DFT results

According to B3LYP-D4/C-PCM, the first transition state in the aqueous cleavage of the Hf-O bond of HfF3-OSi(OH)3 (a cluster model of a silicate of Hf) by F⁻ (3 further explicit waters, etchant at 1 mol/L, a path on which the metal first binds the new group; at this point: Hf-F forms) has a Hf-O distance (bond to the leaving group) of 2.031 Å, a magnitude of the imaginary frequency of 117 cm-1, a Hf-F distance (forming bond) of 2.825 Å and an angle between the forming bond and the bond to the leaving group of 77 degrees.
At the ωB97X-D3(BJ) level, the reactant complex of the gas-phase reaction Hf(CH3O)3Cp + Si(NH2)4 → Hf(NHSi(NH2)3)(CH3O)2Cp + CH3OH (singlet; second reactant: a molecular model of an amino group; surface modeled: silicon nitride) shows a Hf-O distance (bond that the reaction breaks) of 2.07 Å, a Hf-O Mayer bond order (bond that the reaction breaks) of 0.88, a H-N distance (bond that the reaction breaks) of 1.01 Å, a H-N Mayer bond order (bond that the reaction breaks) of 0.91, a Hf-N distance (bond that the reaction forms) of 2.41 Å and a Hf-N Mayer bond order (bond that the reaction forms) of 0.36.
According to B3LYP-D4/C-PCM, the second intermediate in the aqueous cleavage of the Hf-O bond of Hf(OH)3-OHf(OH)3 (a cluster model of HfO2) by F⁻ (no further explicit waters, etchant at 1 mol/L, a path on which the metal first binds the new group; at this point: with the bond whole and a new group other than water on the metal) has a Hf-O distance (bond to the leaving group) of 2.209 Å, a Hf-F distance (new bond) of 2.005 Å and an angle between the new bond and the bond to the leaving group of 179 degrees.
According to ωB97X-D3(BJ), the gas-phase reaction Hf(N(CH3)2)3Cp + Si(OH)(NH2)3 → Hf(OSi(NH2)3)(N(CH3)2)2Cp + HN(CH3)2 (second reactant: a molecular model of a silanol on nitride; surface modeled: silicon nitride) has a Hf-O distance (new bond in the first product) of 1.97 Å, a Hf-O Mayer bond order (new bond in the first product) of 1.00, a Hirshfeld charge on the Hf in the first product of 0.67 e, a H-N distance (new bond in the second product) of 1.01 Å and a H-N Mayer bond order (new bond in the second product) of 0.98.
According to ωB97X-D3(BJ), gaseous Hf(OMe)3 (name: trimethoxohafnium) has a Hf-O distance (center to ligand) of 1.929 Å and a O-Hf-O angle of 120 degrees.
At the ωB97X-D3(BJ) level, the gas-phase reaction Hf(CH3O)3Cp + cyclo[CH2SiH2CH2SiH2] → Hf(CH2SiH2CH2SiH2OCH3)(CH3O)2Cp (second reactant: a molecular model of a carbosilane ring of two Si; surface modeled: a low-k organosilicate) (remark: the new group bends back onto the metal, which a surface may not allow; the bond is only partly broken in the product) shows a Hf-O distance (broken bond, in the product) of 2.24 Å, a Hf-O Mayer bond order (broken bond, in the product) of 0.38, a Hf-C distance (new bond in the product) of 2.24 Å, a Hf-C Mayer bond order (new bond in the product) of 0.97, a Si-O distance (new bond in the product) of 1.73 Å and a Si-O Mayer bond order (new bond in the product) of 0.81.
At the ωB97X-D3(BJ) level, a gas-phase ligand-exchange intermediate (reactants Hf(CH3O)4 + AlH3, products HfH(CH3O)3 + AlH2(CH3O)) (singlet, with both the reactant and the product bonds) shows a Hf-O distance (bond that the reaction breaks) of 2.12 Å, a Hf-O Mayer bond order (bond that the reaction breaks) of 0.53, a Al-H distance (bond that the reaction breaks) of 1.66 Å, a Al-H Mayer bond order (bond that the reaction breaks) of 0.63, a Hf-H distance (bond that the reaction forms) of 2.14 Å and a Hf-H Mayer bond order (bond that the reaction forms) of 0.30.
At the ωB97X-D3(BJ) level, the silyl-transfer reaction Hf(CH3O)4 + SiH4 → Hf(CH3O)3(SiH3) + CH3OH in the gas phase shows a Hf-O distance (reacting bond in the first reactant) of 1.93 Å, a Hf-O Mayer bond order (reacting bond in the first reactant) of 0.98, a Hirshfeld charge on the Hf in the first reactant of 0.88 e, a H-Si distance (reacting bond in the second reactant) of 1.48 Å and a H-Si Mayer bond order (reacting bond in the second reactant) of 0.96.
At the ωB97X-D3(BJ) level, the transition state of the gas-phase reaction Hf(CH3O)3Cp + cyclo[CH2SiH2CH2SiH2] → Hf(CH2SiH2CH2SiH2OCH3)(CH3O)2Cp (singlet path; second reactant: a molecular model of a carbosilane ring of two Si; surface modeled: a low-k organosilicate) shows a Hf-O distance (breaking bond) of 2.17 Å, a Hf-O Mayer bond order (breaking bond) of 0.46, a Si-C distance (breaking bond) of 2.10 Å, a Si-C Mayer bond order (breaking bond) of 0.70, a Hf-C distance (forming bond) of 2.47 Å and a Hf-C Mayer bond order (forming bond) of 0.50.
At the ωB97X-D3(BJ) level, the ligand redistribution Hf(CH3O)4(g) + Al(CH3)3(g) → Hf(CH3O)3(CH3)(g) + Al(CH3O)(CH3)2(g) shows a Hf-O distance (reacting bond in the first reactant) of 1.93 Å, a Hf-O Mayer bond order (reacting bond in the first reactant) of 0.98, a Hirshfeld charge on the Hf in the first reactant of 0.88 e, a Al-C distance (reacting bond in the second reactant) of 1.96 Å, a Al-C Mayer bond order (reacting bond in the second reactant) of 1.05 and a Hirshfeld charge on the Al in the second reactant of 0.59 e.
According to B3LYP-D4/C-PCM, the transition state in the aqueous cleavage of the Hf-O bond of Hf(OH)3-OHf(OH)3 (a cluster model of HfO2) by OH⁻ (4 further explicit waters, etchant at 1 mol/L, hydrolysis; at this point: Hf-O breaks) has a Hf-O distance (bond to the leaving group) of 3.124 Å and a magnitude of the imaginary frequency of 102 cm-1.
According to ωB97X-D3(BJ), the gas-phase reaction Hf(CH3)2Cp2 + Si(OH)(OSiH3)3 → Hf(OSi(OSiH3)3)(CH3)2Cp + CpH (second reactant: a molecular model of a lone silanol; surface modeled: silica) has a Hf-O distance (new bond in the first product) of 1.96 Å, a Hf-O Mayer bond order (new bond in the first product) of 0.89, a Hirshfeld charge on the Hf in the first product of 0.69 e, a H-C distance (new bond in the second product) of 1.11 Å and a H-C Mayer bond order (new bond in the second product) of 0.92.
According to B3LYP-D4/C-PCM, the first transition state in the aqueous cleavage of the Hf-O bond of Hf(OH)3-OAl(OH)2(H2O) (a cluster model of doped or mixed HfO2) by F⁻ (3 further explicit waters, etchant at 1 mol/L, a path on which the metal first binds the new group; at this point: Hf-F forms) has a Hf-O distance (bond to the leaving group) of 2.209 Å, a magnitude of the imaginary frequency of 118 cm-1, a Hf-F distance (forming bond) of 2.880 Å and an angle between the forming bond and the bond to the leaving group of 81 degrees.
According to B3LYP-D4/C-PCM, the fourth transition state in the aqueous cleavage of the Hf-O bond of Hf(OH)3-OHf(OH)3 (a cluster model of HfO2) by HF2⁻ (1 further explicit water, etchant at 1 mol/L, a path on which the metal first binds the new group; at this point: Hf-O breaks) has a Hf-O distance (bond to the leaving group) of 3.251 Å and a magnitude of the imaginary frequency of 89 cm-1.
According to ωB97X-D3(BJ), gaseous HfOI (name: iodooxohafnium) has a Hf-O distance of 1.734 Å, a Hf-I distance of 2.680 Å and a I-Hf-O angle of 113 degrees.
According to B3LYP-D4/C-PCM, the fourth transition state in the aqueous cleavage of the Hf-O bond of Hf(OH)3-OHf(OH)3 (a cluster model of HfO2) by H2PO4⁻ (3 further explicit waters, etchant at 1 mol/L, a path on which the metal first binds the new group; at this point: Hf-O breaks) has a Hf-O distance (bond to the leaving group) of 3.245 Å and a magnitude of the imaginary frequency of 85 cm-1.
According to ωB97X-D3(BJ), the gas-phase reaction HfCp2Cl2 + Si(OH)(CH3)(OSiH3)2 → Hf(OSi(CH3)(OSiH3)2)CpCl2 + CpH (second reactant: a molecular model of a silanol beside a methyl; surface modeled: a low-k organosilicate) has a Hf-O distance (new bond in the first product) of 1.93 Å, a Hf-O Mayer bond order (new bond in the first product) of 1.01, a Hirshfeld charge on the Hf in the first product of 0.64 e, a H-C distance (new bond in the second product) of 1.11 Å and a H-C Mayer bond order (new bond in the second product) of 0.92.
According to ωB97X-D3(BJ), gaseous Hf(OiPr)4 (name: tetraisopropoxohafnium) has a Hf-O distance (center to ligand) of 1.939 Å, a smallest O-Hf-O angle of 109 degrees and a largest O-Hf-O angle of 110 degrees.
According to B3LYP-D4/C-PCM, the second intermediate in the aqueous cleavage of the Hf-O bond of Hf(OH)3-OY(OH)2(H2O) (a cluster model of doped or mixed HfO2) by HF2⁻ (3 further explicit waters, etchant at 1 mol/L, a path on which the metal first binds the new group; at this point: with the bond whole and a new group other than water on the metal) has a Hf-O distance (bond to the leaving group) of 2.462 Å, a Hf-F distance (new bond) of 2.037 Å and an angle between the new bond and the bond to the leaving group of 83 degrees.
According to B3LYP-D4/C-PCM, the first intermediate in the aqueous cleavage of the Hf-O bond of HfF3-OSi(OH)3 (a cluster model of a silicate of Hf) by H3PO4 (3 further explicit waters, etchant at 1 mol/L, a path on which the metal first binds the new group; at this point: with the bond whole and a new group other than water on the metal) has a Hf-O distance (bond to the leaving group) of 2.022 Å.